DFT results

Q: What does PET-OMat-S+D3(BJ) (machine-learned potential) give for Zn3Mg3TeSe5 in P31m?
A: The shear modulus (Hill average) is 18.44 GPa, the Young's modulus (Hill average) is 49.55 GPa, the highest zone-centre vibration of the computed cell is 302.9 cm⁻¹, the energy of mixing from MgZnTe2 and MgZnSe2 in the P3m1 structure is -11.64 meV/atom, the Poisson's ratio (Hill average) is 0.343 and the longitudinal speed of sound in a polycrystal is 4.218 km/s.

Q: What does LDA give for AsI3 (arsenic(III) iodide) in R-3?
A: The calculated band gap is 1.86 eV.
When AsI3 (R-3) is measured, the band gap is 2.54 eV (single crystal, linear extrapolation to 0 K).

Q: What does GGA-PBEsol give for the (100) surface of HfTiO4 in C2/m (12.1 Å film)?
A: The mean distance to the nearest neighbour is 1.907 Å, the distance between the film's outermost nuclei is 10.53 Å and the shortest distance between two atoms is 1.802 Å.

Task: estimate the GGA-PBE result for FeCrB8 (110) in P2/m (7.4 Å film) (remark: doubtful).
Answer: mean distance to the nearest neighbour 1.744 Å, distance between the film's outermost nuclei 5.962 Å and shortest distance between two atoms 1.633 Å

Q: What does r2SCAN+rVV10 give for fcc scandium dihydride (110) (10.0 Å film)?
A: The density of states within about 0.2 eV of the Fermi level is 0.242 states/eV per atom.

Q: What does LDA give for the Si_Ge^{0} defect in SnSi3Ge4 in P-43m (32-atom cell, from the pure elements)?
A: The formation energy is 0.05 eV.

Task: estimate the HSE06@PBE result for NbTaNaKO6 in Pmmm.
Answer: calculated band gap 3.66 eV

Q: What does HSE06@PBE give for the (001) surface of GaAlS3 in C2/m (13.5 Å film)?
A: The calculated smallest direct gap is 2.664 eV.

Q: What does PW91 give for AlBN2 (010) in Pmc21 (10.0 Å film)?
A: The calculated band gap is 2.06 eV.

Q: What does rVV10 give for a (001)-oriented slab of Co (cobalt) (about 10 Å thick, with Pt for the outermost Co) (remark: doubtful)?
A: The magnetic moment is 1.17 μB per atom.

Q: What does r²SCAN give for Al4CuRu (100) in I422 (8.9 Å film)?
A: The mean distance to the nearest neighbour is 2.507 Å, the distance between the film's outermost nuclei is 7.226 Å and the shortest distance between two atoms is 2.473 Å.

Task: estimate the WC result for B1 tantalum monocarbide (001) (11.1 Å film).
Answer: density of states within about 0.2 eV of the Fermi level 0.324 states/eV per atom

Task: estimate the r²SCAN result for beta-silicon nitride (0001) (4.4 Å film).
Answer: ionization energy 6.02 eV

Q: What does PW91 give for ZrGe2Si3N8 in Pm (remark: doubtful: it includes the strain energy of another functional's geometry)?
A: The formation energy is -0.74 eV per atom.

Q: What does r²SCAN give for the N_O defect in CsIO3 (cesium iodate) in R3m (1 in 27)?
A: The net spin moment of the cell is 1 μB and the largest spin moment on one atom is 0.631 μB.

Task: estimate the LAK result for the (11-20) surface of NaBeAs in P63/mmc (5.7 Å film).
Answer: ionization energy 4.68 eV

Q: What does r²SCAN give for the Cu_i^{0} defect in AlPO4 (aluminum orthophosphate) in I-4 (under -1.5% of biaxial strain in the (001) plane, 48-atom cell)?
A: The net spin moment of the cell is 1 μB and the largest spin moment on one atom is 0.211 μB.

Q: What does PBE0@PBE give for BiLiCl4 in C2/m?
A: The calculated smallest direct gap is 4.754 eV.

Task: estimate the GGA-PBE result for the (100) surface of GaAl5As6 in C2/m (20.0 Å film) (remark: doubtful).
Answer: density of states within about 0.2 eV of the Fermi level 0.251 states/eV per atom

Q: What does GGA-PBEsol give for ScAlO3 (scandium aluminate) in R3c?
A: The elastic constant C13 is 99.47 GPa, the elastic constant C33 is 250.9 GPa, the elastic constant C44 is 104.1 GPa, the Poisson's ratio (Hill average) is 0.269, the longitudinal speed of sound in a polycrystal is 8.950 km/s and the transverse speed of sound in a polycrystal is 5.029 km/s.
Experimentally, ScAlO3 (Pnma) has a transverse speed of sound of 4.86 km/s (polycrystal, bulk density 4.15 g/cm3). Experimentally, ScAlO3 (perovskite, Pnma) has a longitudinal speed of sound of 10.08 km/s (isotropic aggregate).

Q: What does PBE+D3(BJ) give for Bi2Sb2SeS3Te2 in Pm?
A: The lattice constant a is 7.110 Å, the lattice constant b is 4.100 Å, the lattice constant c is 9.774 Å, the density is 6.554 g/cm³, the mean distance to the nearest neighbour is 2.794 Å and the β of the conventional cell is 103.9 °.

Q: What does PW91 give for the (100) surface of In2GaP3 in Imm2 (6.0 Å film)?
A: The ionization energy is 5.21 eV.

Q: What does GGA-PBE give for RhTaO4 in I41md (remark: doubtful)?
A: The electron effective mass is 3.98 electron masses.

Task: estimate the r2SCAN+D3(BJ) result for a two-dimensional (2D) nanosheet of ZrHfSe4 in P2/c (1 layer).
Answer: ionization energy 5.94 eV